Crystal & Space group & System & Functional & Remark & net magnetic moment μ [μ_B/atom] \\
\hline
AlCo8 & #139 & (1 0 0) surface plane, film 11.1 angstroms in thickness & BLYP & - & 1.4 \\
layered perovskite F4K2Ni & - & (0 0 1) surface plane, film 13.0 angstroms in thickness & HSE & not the ground state & 0.3 \\
Br4Cs2I2U & #139 & - & AM05+U+SOC & - & 0.2 \\
CoHfPt2 & #139 & - & HSE & - & 0.5 \\